DFT results

[r²SCAN] InGaZnO₄ (amorphous, quench rate = 270 K/ps), O atom (neighbours Ga at 1.94 Å (which has 4 O), Zn at 2.03 Å (5 O), Ga at 2.04 Å (5 O), Zn at 2.07 Å (4 O); 2.33 Å from the defect) at interstitial H (charge 0; as H on metal; nearest metals Zn at 1.7 Å, In at 2.1 Å, Ga at 2.7 Å, Zn at 2.8 Å and Ga at 3.0 Å) (remark: a learned potential made the glass; the structure isn't a minimum in HSE06; this form is never the stable one in HSE06): isotropic component of the ¹⁷O hyperfine tensor = -29.4 MHz, principal ¹⁷O HFCC (smallest in magnitude) = -7.6 MHz, principal value of A(¹⁷O) with the second-largest magnitude = -7.7 MHz, principal value of A(¹⁷O) with the largest magnitude = -72.8 MHz
[r²SCAN] amorphous GaZnO_x (Ga/Zn = 1/1), O atom (neighbours Ga at 1.88 Å (which has 4 O), Ga at 1.91 Å (4 O), Ga at 1.92 Å (4 O); 2.91 Å from the defect) at an O vacancy (charge +1; the missing O was bonded to 1 Ga and 2 Zn; nearest metals Ga at 1.6 Å, Zn at 1.6 Å, Zn at 2.5 Å, Ga at 3.3 Å and Ga at 3.3 Å) (remark: not checked against measurements; a learned potential made the glass; this form is never the stable one in HSE06): isotropic component of the ¹⁷O hyperfine tensor = -92.0 MHz, principal ¹⁷O HFCC (smallest in magnitude) = -79.0 MHz, principal value of A(¹⁷O) with the second-largest magnitude = -79.0 MHz, principal value of A(¹⁷O) with the largest magnitude = -117 MHz
[r²SCAN] amorphous Ga-Zn oxide (Ga:Zn = 5:1), O atom (neighbours Ga at 1.87 Å (which has 4 O), Ga at 1.91 Å (4 O), Ga at 2.07 Å (5 O); H at 2.00 Å; 2.0 Å from the defect) at interstitial H (charge 0; as H on metal; nearest metals Ga at 2.0 Å, Ga at 2.1 Å, Ga at 2.3 Å, Ga at 2.5 Å and Ga at 3.0 Å) (remark: a learned potential made the glass; this form is never the stable one in HSE06): isotropic component of the ¹⁷O hyperfine tensor = -60.0 MHz, principal ¹⁷O HFCC (smallest in magnitude) = -31.0 MHz, principal value of A(¹⁷O) with the second-largest magnitude = -32.0 MHz, principal value of A(¹⁷O) with the largest magnitude = -118 MHz
[LAK on r2SCAN geometries] amorphous In-Ga-Zn oxide (In:Ga:Zn = 3:1:1), O atom (neighbours In at 2.11 Å (which has 5 O), In at 2.13 Å (6 O), In at 2.26 Å (7 O), In at 2.31 Å (6 O); 2.81 Å from the defect) at an O vacancy (charge +1; the missing O was bonded to 3 In; nearest metals In at 2.0 Å, In at 2.1 Å, In at 2.3 Å, In at 3.3 Å and Ga at 3.6 Å) (remark: not checked against measurements; a learned potential made the glass; it may ionize in a larger cell; this form is never the stable one in HSE06): isotropic component of the ¹⁷O hyperfine tensor = -32.4 MHz, principal ¹⁷O HFCC (smallest in magnitude) = -27.1 MHz, principal value of A(¹⁷O) with the second-largest magnitude = -27.3 MHz, principal value of A(¹⁷O) with the largest magnitude = -42.8 MHz